DFT results

Compound	Space group	Case	Functional	Remark	Result
HfVCN	R3m	+1.5% [11̄00] uniaxial strain, lateral dimensions fixed	rev-vdW-DF2	-	electronic density of states near the Fermi level (within about 0.2 eV) 0.471 states/eV per atom; average v_F 3.830 10⁵ m/s
FeCaN₃	Cmcm	-	PBEsol+DMFT	-	highest long-lived on-site d-electron moment in the paramagnetic (PM) phase 0.318 μ_B; largest instantaneous d-electron local moment 1.807 μ_B; quasiparticle mass enhancement 1/Z 1.264
Hf2Au4Cd3	P-3m1	-	DFT (LDA)	doubtful: it includes the strain energy of another functional's geometry	E_f -0.35 eV per atom
Al₄Ni₅Ge	P4/mmm	-	DFT-r2SCAN	-	electronic density of states near the Fermi level (within about 0.2 eV) 0.383 states/eV per atom